PdPt2BiTe (P21/m) / r2SCAN / Bi-site bond length averaged over the 7 nearest neighbours: 2.843 Å